Simulation summary

1. monoclinic ScGaAl4N6 (space group Cm): rev-vdW-DF2 me* 0.31 mₑ
2. MgS (space group P63mc): revTPSS me* 0.26 mₑ
3. orthorhombic HfGeTi2O8 (space group Pmm2), -1% biaxial strain in the (001) plane: r2SCAN+rVV10 me* 0.57 mₑ
4. monoclinic Ga2Al3P3As2 (space group Cm), -3% biaxial strain in the (100) plane: DFT (LDA) me* 0.33 mₑ
5. tetragonal KBiTi2O6 (space group P4/mmm): DFT-r2SCAN me* 0.74 mₑ
6. GaAl2PAs2 (space group I-4m2), at 2 GPa: PBE+D3 (remark: doubtful) me* 0.34 mₑ
7. orthorhombic K2LiVS4 (space group Fddd): DFT-PBEsol me* 1.58 mₑ
8. hexagonal LiCaP (space group P-62m), +1% biaxial strain in the (0001) plane: DFT-PBEsol me* 0.35 mₑ
9. orthorhombic KLiTa2O6 (space group Pmm2), +1.6% uniaxial strain along [010]: DFT-PBE me* 0.49 mₑ
10. ZnSiO3 (space group C2/m): DFT-PBE me* 0.37 mₑ
11. tetragonal HfSiO4 (space group I4_1md): DFT-PBEsol (remark: doubtful: the result may have an error that comes from the set-up or the analysis) me* 0.69 mₑ
12. orthorhombic Pb2ZrTiO6 (space group Amm2), +2% uniaxial strain along [010], other dimensions held: DFT (LDA) me* 0.31 mₑ
13. monoclinic Li3SbNi2O6 (space group C2/c): DFT-PBE me* 0.60 mₑ
14. hexagonal Zn2Al2O5 (space group P6_3/mmc), -3% biaxial strain in the (10-10) plane, other dimensions held: DFT-PBEsol me* 0.33 mₑ
15. orthorhombic PbS (space group Cmcm), on the lattice of SnS: r2SCAN+rVV10 me* 0.20 mₑ [experiment: unstrained PbS (Fm-3m): electron mass 0.1 m_e]
16. monoclinic SnSi2O6 (space group C2), at 9 GPa: DFT-PBE me* 0.50 mₑ
17. cubic ordered NaBr0.75Cl0.25 (space group Pm-3m), +1% biaxial strain in the (001) plane: SCAN me* 0.35 mₑ
18. orthorhombic ordered W0.75Mo0.25S2 (space group Imm2), +2.25% biaxial strain in the (010) plane: GFN1-xTB (tight binding) me* 0.70 mₑ
19. monoclinic MgHfO3 (space group Cm): DFT (LDA) me* 1.56 mₑ
20. Na2S (space group P63/mmc), at 2 GPa: WC me* 0.24 mₑ
21. orthorhombic Li2Sr2CTe (space group Pmn2_1): DFT-PBE me* 0.22 mₑ
22. tetragonal gamma-LiAlO2, +1.6% biaxial strain in the (001) plane, other dimensions held: DFT-PBEsol me* 0.47 mₑ
23. cubic Cs2NaAlF6 (space group Fm-3m): AM05 me* 0.45 mₑ
24. rhombohedral CdZn2Ga2O6 (space group R3m), on the lattice of CdZn2In2O6: DFT-r2SCAN me* 0.15 mₑ